Calculated properties

Cr3 Fe1 Si4 (R3, no. 146) (+1.2% (0001) biaxial strain) was studied in PBE, where its magnetic moment equals 0.4 μB/atom. Al4 As5 Ga1 (Cm, no. 8) (-2% [001] uniaxial strain) was studied in PBEsol, where its volume equals 23 Å³/atom. Within r2SCAN, As2 Mn1 V1 (P3̄m1, no. 164) (fixed MnVSb₂ cell) is found to have a density of states within about 0.2 eV of the Fermi level of 0.634 states/eV per atom, a mean Fermi velocity of 2.904 10⁵ m/s, a spin polarisation near the Fermi level of 87.21 % and a largest spin moment on one atom of 4.064 μB. Within PBEsol, O6 Pb1 Sc2 Sn1 (R3, no. 146) (shear strain of +6.75% between the [11̄00] and [112̄0] directions) (remark: doubtful) is found to have a hole mass (harmonic mean over directions) of 1.978 m_e. vacancy-ordered double perovskite cesium tin(IV) bromide was studied in PBE, where its formation energy equals -1.4 eV/atom. Within PBE, C6 Si5 V1 (P4̄m2, no. 115) (pressure: 10 GPa) is found to have a volume of 10 Å³/atom. Mo1 S2 Se2 W1 (P6̄m2, no. 187) (-0.75% (0001) biaxial strain) was studied in PBE+D3(BJ), where its volume equals 18 Å³/atom. Al1 As2 In1 (P3m1, no. 156) (+2.4% [0001] uniaxial strain) was studied in PBEsol (remark: doubtful: the gap is so narrow that the bands may be inverted), where its hole mass (harmonic mean over directions) equals 0.081 m_e. Within PET-MAD-S 1.6 (machine-learned potential), Cd1 Hg1 Te2 (P3m1, no. 156) (shear strain of +1.8% between the [112̄0] and [11̄00] directions) is found to have an energy relative to the unstrained cell of 0.503 meV/atom and a shear stress of 0.235 GPa. TeMoS6 (P4/mmm) (at 4 GPa) was studied in PET-OMat-S (machine-learned potential), where its volume equals 27 Å³/atom. C1 Hf1 N5 Zr5 (P3m1, no. 156) (+3% [11̄00] uniaxial strain) was studied in LDA, where its density of states within about 0.4 eV of the Fermi level equals 0.298 states/eV per atom. Mo1 Ru2 Ti1 (P4/mmm, no. 123) was studied in PET-OMat-S (machine-learned potential), where its lowest optical phonon at the zone centre (negative if imaginary) equals 133.1 cm⁻¹.